First-principles data

Formula; Symmetry; System; Method; Remark; ⁹¹Zr Fermi contact term A_iso [MHz]
monoclinic ZrO2; P21/c, #14; N substitutional on O complexed with a N substitutional on O, charge +2, spin 1, on the O site with 3 Zr at a mean 2.09 Å and the O site with 3 Zr at a mean 2.09 Å, about C1 symmetry, nucleus: Zr with 6 O at 2.08 to 2.26 Å and 1 N at 2.29 Å, 3.04 Å from the atom with the most spin; r2SCAN on HSE06 geometries; "the ground state is unsure; the isotropic part is numerically unsure by about 3 MHz; the isotropic part lacks core polarization; in a test radical the isotropic part was over 25% off the all-electron value"; -20.2
HfZrO4; Pc; Sr on Hf's site next to Ta on Hf's site, polar orthorhombic phase, Hf and Zr in alternate (001) planes, charge 0, spin 1/2, about C1 symmetry, nucleus: Zr with 7 O at 2.03 to 2.29 Å, 4.01 Å from the atom with the most spin; HSE; "this charge is never the stable one; the isotropic part is numerically unsure by about 3 MHz; the isotropic part lacks core polarization"; -15.9